r2SCAN+rVV10 run on interstitial B inside the layer in free-standing monolayer 2H-MoTe2 (remark: such values missed their lab check) finished: (+/0) defect level above the top of the valence band = 0.47 eV, donor ionization energy (+/0) = 0.71 eV, (+1/0) transition level referenced to vacuum = -4.61 eV, acceptor ionization energy (0/−) = 0.92 eV, (0/−) defect level below the bottom of the conduction band = 0.25 eV, (0/-1) transition level referenced to vacuum = -4.16 eV
G0W0@r2SCAN + r2SCAN relaxation energies run on 3C-SiC (F-43m), Cd on C's site (remark: a lower state may be missing; an unsure finite-size correction; a doubtful quasiparticle; not converged with the cell's size; not checked against measurements) finished: (3+/2+) defect level above the top of the valence band = 1.18 eV
r2SCAN meta-GGA run on monoclinic InGaZnO4 (P2/m), Pt substituting for Ga (PtGa), ordered-cation model, N↑ − N↓ equivalent to 1 μB at q = +2 and 0 μB at q = +1 (remark: one charge would lose its carrier to a band; this method missed its lab check) finished: (2+/+) defect level above the top of the valence band = -0.19 eV, (2+/+) defect level below the bottom of the conduction band = 1.98 eV
HSEsol run on cubic diamond (C), nitrogen–vacancy centre (NC–VC), ground-state structure at each charge state q finished: acceptor ionization energy (0/−) = 2.56 eV, d(ET − EV)/dp, 0/-1 level = 0 meV/GPa, pressure coefficient of EC − ε(0/-1) = 6 meV/GPa